Calculated properties

rev-vdW-DF2 gives 1H-NbS2 monolayer, free-standing, with one top-side S point vacancy and one Ir atom (where it lands from below) (remark: the same calculation in r2SCAN+rVV10 missed its lab check) an out-of-plane position relative to the sheet center plane of -1.86 Å. r²SCAN+rVV10 gives one Zr atom on free-standing monolayer h-BN with a single N vacancy (remark: not checked against measurements; a trap on the path costs more to leave) an Eb(top→bottom) through the sheet, referenced to the landing site of 3.05 eV and a penetration barrier from below, relative to the landing site of 3.04 eV. ωB97M-V/SMD//B3LYP-D4 with 12 explicit outer waters predicts that the reaction [B(OH)4]⁻ + C2H5NO2 ⇌ [B(C2H4NO2)(OH)3]⁻ + H2O in aqueous solution (ligand, in any protonation state: glycinate) (remark: not checked against measurements, and ωB97M-V/SMD's mean absolute error on binding constants is 1.8 log units) has a logarithmic equilibrium constant log K at 25 °C of -2.4 and a standard Gibbs energy of reaction (ΔrG°) at 25 °C of 13.9 kJ/mol. r²SCAN ΔSCF on r²SCAN+rVV10 geometries gives an O atom (in a molecule with no bond to the surface; bonded to H and C; donating an H bond to O) of intact adsorbed EtCOOH on am-SiO2 with a surface OH concentration of 4.1 per nm² (coverage 0.69 per nm²) (remark: its lab check passed, but had no case like this; one small patch, and a learned potential made the glass; the surface is metastable, as it has a lower form) an O 1s BE (vs. E_vac of the adsorbate-free surface, one-point calibration to experiment) of 539.20 eV, a binding energy offset of the oxygen 1s photoemission peak from the substrate's own peak of 0.99 eV, an initial-state component of the O 1s binding energy shift with respect to the substrate line of 0.60 eV and a final-state contribution to the O 1s core-level shift relative to the substrate peak of 0.39 eV.